Computed values

We ran r2SCAN+rVV10 on the (110) surface of NiSnSb in #31 (8.7 Å thick film) and found that its surface energy σ is 1.0 J/m2.
When Cd3ZnSe3Te in #160 is calculated with HSE06, the theoretical widest DOS gap near the Fermi level E_F is 1.495 eV and the theoretical energy gap between occupied and unoccupied states is 1.495 eV.